Simulation summary

solid Ru(C14H16) (C14H16 has SMILES CC(CCc1ccc[cH-]1)c1ccc[cH-]1) (P21/c molecular solid, 4 f.u. in each primitive cell, hypothetical packing borrowed from the analogous iron compound) was studied in rev-vdW-DF2, where its ρ equals 1.739 g/cm3 and its unit-cell length along the unique axis equals 7.935 Å.
Mo(NMe2)4 adsorbed on β-Si3N4(0001) with 6.0 NH2 and 6.0 NH per nm² (intact molecule, surface coverage 0.67 nm^-2) was studied in r2SCAN+rVV10 (remark: not checked against measurements), where its adsorption energy E_ads (negative = exothermic) equals -0.65 eV.
Within binary-encounter-Bethe (BEB) theory on Hartree-Fock orbitals with an ωB97M-V threshold, gaseous Mo(O)MeCl (name: chloro(methyl)oxomolybdenum) (remark: not checked against measurements; Hartree-Fock's electronic state may differ from DFT's) is found to have a σ_max (total electron-impact ionization) of 11.3 Å² and an electron kinetic energy at the ionisation cross-section peak (E_peak) of 78 eV.
the reactant complex of the gas-phase protolysis Ru(EtCp)(dmpd) + HCl → Ru(EtCp)Cl + Hdmpd (singlet; Hdmpd: 2,4-dimethyl-1,3-pentadiene, dmpd: 2,4-dimethylpentadienyl) was studied in r2SCAN-D4//ωB97X-D3(BJ) (remark: not checked against measurements), where its relative enthalpy at 298 K (vs. separated reactants) equals -35.2 kJ/mol.
a rocksalt-structured SrO/BaO superlattice with (110) interfaces (2 and 1 cation planes in turn, stress-free, space group Immm, pseudocubic axes a ≤ b, single domain at 0 K and fixed strain) was studied in DFT (LDA) (remark: not checked against measurements), where its finite-field dielectric constant along the stacking direction between ±1 MV/cm equals 27.9, its polarization change ΔP⊥ under 1 MV/cm applied normal to the layers equals 2.38 μC cm⁻² and its Wst (1 MV/cm, E ⊥ layers) equals 1.20 J/cm³.
Within ωB97M-V/SMD//B3LYP-D4, the aqueous cleavage of the Si-N bond of SiH2(NH2)-NHSiH3 (a cluster model of hydrogen-rich nitride or polysilazane) by HF (3 further explicit waters, etchant at 1 mol/L, associative path) (remark: this method missed its lab check) is found to have a product complex (PC) electronic energy relative to infinitely separated reactants of -136.8 kJ/mol.
Within DFT (LDA), tetragonal (P42/nmc) Hf0.5Zr0.5O2 doped with Ca on 3.12% of the cation sites, with compensating vacancies on 1.56% and uncompensated vacancies on 3.12% of the O sites (zero external stress, random alloy modelled by one Zr16Hf15CaO61 SQS) (remark: the same calculation in r2SCAN+rVV10 missed its lab check; functionals disagree widely) is found to have a one third of the trace of the static dielectric tensor at fixed strain of 48.4, a minimum principal static dielectric constant (clamped, constant strain) of 21.7, a median principal value of the static relative permittivity tensor, constant strain of 46.2 and a largest principal low-frequency dielectric constant, clamped (fixed strain) of 77.2.
Within r2SCAN+rVV10, (2,4-dimethylpentadienyl)(ethylcyclopentadienyl)ruthenium adsorbed on a full inhibitor layer of bis(dimethylamino)dimethylsilane (bound by SiMe2(NMe2)2 + H* → SiC4H12N* + C2H7N; 0.7 per nm²) on model SiOCH: methylated a-SiO2, 2.8 Si-CH3 nm⁻², 1.4 OH nm⁻² (1.45 nm² supercell) (remark: not checked against measurements; one patch of a glass that a learned potential made; the slab may have a lower form) is found to have a molecular adsorption energy, E(surface + molecule) − E(surface) − E(molecule) of -0.74 eV.
a N-site vacancy defect within a 180° ferroelectric domain wall lying in the (21-30) plane of wurtzite AlN (IDB*-type domain wall, kink period 2½ cells, stepping by propagation of existing kinks, biaxially strained +2% normal to the polar direction, charge +1, one defect for every 82 Å² of wall) was studied in PBEsol on r2SCAN+rVV10 geometries (remark: not checked against measurements; uncorrected for its images' field, which can attract the wall), where its energy barrier for the domain wall to step through the defect in the easier direction equals 0.432 eV, its barrier to the wall stepping through the defect in the less favorable direction equals 0.432 eV, its overall energy barrier for the domain wall to pass the defect, easier direction equals 0.924 eV and its maximum cumulative energy rise as the domain wall passes the defect, harder direction equals 0.948 eV.
the Si-O• defect near the SiO2/Si(001) interface in interface model 2 (3.8 angstroms inside the SiO2 (amorphous) from interface 2) was studied in HISS (remark: one site in one model; shallow levels aren't counted; its depth differs with its charge), where its equilibrium charge state for any Fermi level position in the Si gap equals -1 e.
Within a collision-limit estimate on PBE0-D3(BJ), the gas-phase reaction Pt(tfac)2 → Pt(tfac) + tfac (tfac: trifluoroacetylacetonato) (remark: not checked against measurements) is found to have a log10 of the upper limit to the high-pressure-limit rate constant (s⁻¹) at 200 °C of -28.8, a log10 of the upper limit to the high-pressure-limit rate constant (s⁻¹) at 300 °C of -19.8 and a log10 of the upper limit to the high-pressure-limit rate constant (s⁻¹) at 400 °C of -13.5.
Within harmonic transition-state theory on r2SCAN+rVV10//rev-vdW-DF2, WO2Cl2* + SiI3* -> WO2Cl* + SiClI3* on Si-terminated tetragonal WSi2 (112) (remark: the same calculation in rev-vdW-DF2 missed its lab check on barriers; an adsorbate has partly split; only an estimate, as no saddle converged; further bonds break past the saddle) is found to have a log10 kb (s⁻¹ per site, unit coverages) at 300 °C of 4.4.